Computed values

We ran SCAN on hexagonal dicobalt germanide (at 5 GPa) and found that its density of states N(E) averaged over approximately E_F ± 0.2 eV is 0.833 states/eV per atom.